Calculations on the band of the bend of SiH bonded to three Si (4 modes per cell) at the reacting site before the step Si-H* + HfI4 → Si-HfI3* + HI on Si(100)-(2×1):H with one H bonded to each Si of every dimer (1.2 nm² per periodic cell) with rev-vdW-DF2 (remark: not checked against measurements) yield an infrared intensity (per cell, field normal to the surface) of 0.4 km/mol.
Calculations on the band of the O-H stretch of hydrogen-bonded OH bonded to Si (the higher in wavenumber of 2 such; one mode per cell) at the reacting site after the step O-H* + Mo(NtBu)2(NMe2)2 → O-Mo(NtBu)2(NMe2)* + HNMe2 on (101) surface of α-cristobalite SiO2 with 4.9 Q³ silanols/nm² (1.6 nm² per periodic cell) with DFT-PBEsol (remark: not checked against measurements; the product may have lower forms) yield an infrared intensity (per cell, field normal to the surface) of 19 km/mol.
Calculations on the band of the skeletal bend at Al bonded to four N (mixed with the rock of CH3 bonded to Al and Si; symmetric Si-C stretch of CH3 bonded to Si; the higher in wavenumber of 2 such; one mode per cell) at the reacting site after the step SiMe3(NMe2) → SiMe3* + NMe2* on bare AlN(10-10) (0.9 nm² cell) with r2SCAN+rVV10 (remark: not checked against measurements; the product may have lower forms; less sure, as it couples to atoms that were held) yield an infrared intensity (per cell, field normal to the surface) of 0.3 km/mol.
With r2SCAN+rVV10, we obtain for the band of the rock of CH3 bonded to N (the 3rd highest in wavenumber of 3 such; 2 modes per cell) at the reacting site after the step O-H* + SiMe2(NMe2)2 → O-SiMe2(NMe2)* + HNMe2 on hydroxylated (0001) surface of α-Al2O3 at a bridging OH coverage of 15.3 nm⁻² (1.4 nm² per periodic cell) (remark: not checked against measurements; the product may have lower forms) an infrared intensity (per cell, field normal to the surface) of 0.0 km/mol.